Computed values

Task: estimate the DFT (r2SCAN) result for an interstitial Cl atom (Cl_i) in MoSi2 (moly disilicide) [I4/mmm] (energetically preferred site, Cl with 2 Mo and 6 Si neighbors, HCl as the Cl source, H2 released) (remark: not checked against measurements).
Answer: heat of solution without zero-point correction 9.22 eV and solution energy E_sol including zero-point energy 9.25 eV

Task: estimate the optB86b-vdW on r2SCAN geometries result for Cr incorporated on the vanadium sublattice (Cr_V) in V2N (divanadium nitride) [P-31m] (remark: not checked against measurements).
Answer: solution energy of Cr relative to bulk Cr and bulk V 0.91 eV